Computed values

Compound; Symmetry; System; Functional; Remark; Result
Zr4TaN4; I4/m; -; LAK; doubtful: it includes the strain energy of another functional's geometry; formation energy from the elements -1.6 eV/atom
TaNbInC; #164; -; HSE06; -; computed Eg 0.0 eV
Hf3TaSiGe; Aem2; -; vdW-DF3-opt2; doubtful: it includes the strain energy of another functional's geometry; formation energy from the elements -0.6 eV/atom
ordered CdS₀.₂₅Se₀.₇₅; #12; -; r2SCAN; -; "crystal density 6.669 g/cm3; mean distance to the closest neighbouring atom 2.780 Å; a-axis length 13.21 Å; b lattice parameter 3.984 Å; lattice parameter c 6.904 Å; conventional-cell β 100.1 degrees"
Rb₂TlBr₃; #71; -; r2SCAN; without LO-TO splitting; highest Γ-point phonon frequency 101 cm⁻¹
Tl₂PuCl₆; #164; -; HISS; doubtful; electron effective mass 4.40 mₑ
NaSr₂Ca₂B₃N₆; #69; -; HSE12; -; "computed minimum vertical band gap 4.352 eV; hole eff. mass (directional harmonic avg.) 0.752 mₑ"
Zn₂AgS₄; #227; same cell size and shape as Co₂AgS₄; r2SCAN; -; "mean distance to the closest neighbouring atom 2.284 Å; avg. NN distance at the Zn site (6 neighbors) 2.334 Å"
ZrIr₆Al; #123; uniaxial strain ε = -1% along [001]; MGGAC; -; average DOS within approximately ±0.2 eV of the Fermi level 0.731 states/eV per atom
Ge₂In₂S₅; #164; -; HSE06; -; computed minimum vertical band gap 1.207 eV
YPt2Sn; P63/mmc; -3% uniaxial strain along [1-100]; PET-OMAD-S (machine-learned potential); -; volume per atom 20 Å³/atom
MnFe₄Pt₁₅; #123; -; r2SCAN; -; volume per atom 15 Å³/atom